1. cyclo[CH2CH2CH2CHCH] adsorbed on Mo/N-terminated β-Mo2N(001): detailed balance with unit sticking on rev-vdW-DF2 (remark: this method missed its lab check on binding energies) log10 of the desorption rate constant in s⁻¹ at 200 °C 0.6, log10 of the desorption rate constant in s⁻¹ at 300 °C 3.7, log10 of the desorption rate constant in s⁻¹ at 400 °C 5.8